First-principles data

compound	symmetry	case	theory	remark	density of states within about 0.4 eV of the Fermi energy [states/eV per atom]
Ca3GaN	Pm-3m	P substituting for N, 1 in 7	LDA	doubtful: the average over energy may be far from the value at the Fermi level itself, and can even change the other way	0.717
Pd5Ge	C2/m	-	HSE06	-	0.380
NbSi₂TaY₂	P-4m2	neutral hydrogen interstitial defect (Hᵢ), 24-atom host supercell	HSE12	-	0.510
AuCu₆Sn₅	P-6m2	-	r2SCAN+rVV10	-	0.345